AlGaMgO₄ in Cm, V_{Al}⁰ defect (6-fold site), 28-atom cell by PBEsol → computed largest energy gap near the Fermi level 2.971 eV, computed occupied-unoccupied gap 0.000 eV
rhombohedral lanthanum gallate in R-3c, Hg_{Ga} defect, 1 in 6 by LDA → computed largest energy gap near the Fermi level 2.243 eV, computed occupied-unoccupied gap 0.000 eV [experiment: undoped LaGaO3 (orthorhombic perovskite, Pnma): band gap = 4.4 eV]
ordered CdS₀.₆Te₀.₄ in Cm by HSE06 → computed largest energy gap near the Fermi level 1.321 eV, computed occupied-unoccupied gap 1.321 eV [experiment: CdS0.6Te0.4 (alloy): optical gap = 1.54 eV (film, direct allowed transition, Tauc plot)]
AlPSiS, V_{Si}⁰ defect in a sheet, 48-atom cell by r²SCAN+D4 → computed largest energy gap near the Fermi level 1.438 eV, computed occupied-unoccupied gap 0.385 eV
FeLiRb₂F₆ in Fm-3m, Sn_{Fe} defect, 1 in 4 by PBEsol (remark: doubtful: two programs disagree under PBEsol) → computed largest energy gap near the Fermi level 1.561 eV
ordered InP₀.₇₅As₀.₂₅ in I2₁2₁2₁ by r²SCANh → computed largest energy gap near the Fermi level 1.225 eV, computed occupied-unoccupied gap 1.225 eV
Cd3Zn4S3Te4 in R3m, P substituting for S (site 2 of 3), 1 in 9 by r²SCAN+D3(BJ)-ATM → computed largest energy gap near the Fermi level 0.587 eV, computed occupied-unoccupied gap 0.000 eV
MoMg₃N₄ in C2/m, V_{N}⁰ defect (site 2 of 3), 48-atom cell by DD-r²SCANH (remark: doubtful) → computed largest energy gap near the Fermi level 1.893 eV